{"compound": "zinc-blende GaAs", "space_group": "F-43m", "system": "Se on As's site next to interstitial H, charge 0, atom: Ga with 1 H at 1.62 Å and 3 As at 2.42 Å, 1.6 Å from the defect", "method": "PBEsol ΔSCF on r²SCAN geometries", "remark": "such values missed their lab check, which had only other elements; one k-point can split like atoms by about 0.3 eV", "core-level Ga 2p binding-energy shift (relative to the perfect crystal) [eV]": -0.43}